DFT results

Crystal, Case, Theory, Remark, Switching barrier Eb [meV per 4-atom cell]
"an SnS-type monolayer of SiGeSe2 (Si and Se above, Ge and Se below)", uniform polarization reversal at fixed lattice, GGA-PBEsol, not checked against measurements, 44.40